amorphous InGaZnO4 (cooled at 3 K/ps), O atom (bonded to 1 Ga and 3 Zn; 3.48 Å from the defect) at an O vacancy holding one H (charge +1; as H on metal; the missing O was bonded to 3 In and 1 Zn; nearest metals Zn at 2.0 Å, In at 2.0 Å, In at 2.7 Å, In at 3.1 Å and Ga at 3.3 Å) by LAK on r2SCAN geometries (remark: such values missed their lab check; a learned potential made the glass) → electric quadrupole coupling constant C_Q of the O-17 nucleus 3.08 MHz